Simulation summary

Q: What does r2SCAN+U give for F3Mn8O13 in No. 1?
A: The plasma frequency is 0.49 eV, the rms Fermi velocity is 1.33 ×10⁵ m/s, the resistivity times mean free path is 317 ×10⁻¹⁶ Ω m², the lowest plasma frequency is 0.43 eV, the highest plasma frequency is 0.55 eV and the resistivity times mean free path along best axis is 224 ×10⁻¹⁶ Ω m².